crystal, case, theory, remark, initial-state O 1s binding-energy shift (relative to its element's mean in the defect-free film) [eV], initial-state O 1s binding-energy shift (relative to the same atom without the defect) [eV]
amorphous InGaZnO4 (cooled at 270 K/ps), "O atom (bonded to 1 In, 1 Ga and 2 Zn; 3.48 Å from the defect) at interstitial H (charge -1; as a hydroxyl; nearest metals Ga at 2.3 Å, Ga at 2.6 Å, In at 2.9 Å, Ga at 2.9 Å and Zn at 3.0 Å)", r2SCAN, "not checked against measurements; a learned potential made the glass; metals trap two of the electrons, and in HSE06 such forms are almost never as stable as charge +1; includes a lasting rearrangement of the glass; without the cell's charged background, about 0.2 eV higher per unit of positive charge; with the core hole its sign may differ", 0.37, -0.01